Simulation summary

At the r²SCAN+D3(BJ) level, a neutral Se-on-Ti antisite (site 1 of 3) in ZrTi3C2Se2 (P3m1) (32-atom cell, from the pure elements) shows an energy of formation of 6.1 eV.
At the r2SCAN meta-GGA level, neutral Sb_In (site 6 of 6) in In₆GaSb₇ (P1) (28-atom supercell, referenced to the pure elements) (remark: doubtful) shows an energy of formation of 1.7 eV.
At the SevenNet-l3i5 (machine-learned potential) level, neutral V_La in BaLaNO (Pmc2₁) (32-atom supercell, referenced to the pure elements) (remark: doubtful: it relaxed to a cell whose proportions differ from the given one's by over 8%) shows an energy of formation of 6.4 eV.
According to HSE06 hybrid DFT, neutral V_Ba in Ba₂Zr₆O₁₃ (C2/m) (42-atom supercell, referenced to the pure elements) (remark: doubtful: it includes the strain energy of another functional's geometry) has an energy of formation of 0.6 eV.
According to HSE06 hybrid DFT, a neutral Zn vacancy (site 1 of 2) in K2Zn3O4 (C2/c) (36-atom cell, from the pure elements) (remark: doubtful: it includes the strain energy of another functional's geometry) has an energy of formation of 5.7 eV.
At the HSE06 hybrid DFT level, a neutral Ag-on-Mg antisite in Mg2YAg (Cmcm) (32-atom cell, from the pure elements) (remark: doubtful: it includes the strain energy of another functional's geometry) shows an energy of formation of 0.0 eV.
According to WC, a neutral N interstitial in MnPt5P (P4/mmm) (28-atom cell, from the pure elements) (remark: doubtful: it includes the strain energy of another functional's geometry) has an energy of formation of 2.0 eV.
At the AM05 level, neutral V_Sr in SrCuF₄ (I4/mcm) (24-atom supercell, referenced to the pure elements) (remark: doubtful: it includes the strain energy of another functional's geometry) shows an energy of formation of 10.2 eV.